Calculated properties

crystal  space group  functional  remark  formation energy [eV/atom]
orthorhombic Cd2SiO4  Pbam  DFT (LDA)  doubtful: it includes the strain energy of another functional's geometry  -2.1
triclinic Ta2Nb2AsP7  P1  hybrid DFT (HSE06)  doubtful: it includes the strain energy of another functional's geometry  -0.8
monoclinic CsBi2NbSe6  C2/m  DFT (PBEsol)  -  -0.6
tetragonal Hg3SnSe2Te2  P4/mmm  mBEEF  doubtful: it includes the strain energy of another functional's geometry  -0.1